tetragonal lithium barium phosphate (LiBaPO4) [I-4, no. 82] by DFT-r2SCAN -> modulus of rigidity 29 GPa, E-modulus 75 GPa
β-lead fluoride by r²SCAN+rVV10 -> magnetization M 0.0 Bohr magnetons per atom
CuMn2AlSe4 [P-4m2] by DFT-PBE -> density 4.14 g cm⁻³, energy relative to competing phases -5 meV per atom, cohesive energy per atom 3.69 eV atom⁻¹
rhombohedral Sr3Tm2S6 [R-3c, no. 167] by DFT-HSE06 -> volume per atom 25 Å3/atom
LiVMoO6 [Cc] by DFT-PBE -> volume per atom 41 Å3/atom
orthorhombic Ag2TeS3 [Cmc21, no. 36] by DFT-HSE06 -> calculated smallest direct gap 2.20 eV
ZrAl4C4 [P-3m1], no spin by DFT-r2SCAN -> bulk modulus B 184 GPa
rhombohedral Ag3Pd3O8 [R-3m, no. 166] by DFT-r2SCAN -> largest atomic magnetic moment 0.12 μ_B, μ0M 0.07 T, unsigned degree of spin polarisation at EF 100 %, energy advantage of parallel spin alignment over the best alternative arrangement 24 meV per magnetic atom